DFT results

## InGaZnO4 (amorphous, low density, 5.53 g/cm³), O atom (neighbours Ga at 1.84 Å (which has 4 O), In at 2.10 Å (4 O), In at 2.14 Å (4 O); 3.48 Å from the defect) at an O vacancy (charge 0; the missing O was bonded to 3 In and 1 Zn; nearest metals In at 1.7 Å, Zn at 2.0 Å, In at 2.5 Å, In at 2.9 Å and In at 2.9 Å)
LAK on r²SCAN geometries results
remark: such values missed their lab check; a learned potential made the glass
¹⁷O quadrupolar coupling constant C_Q: 5.32 MHz
EFG asymmetry parameter η: 0.24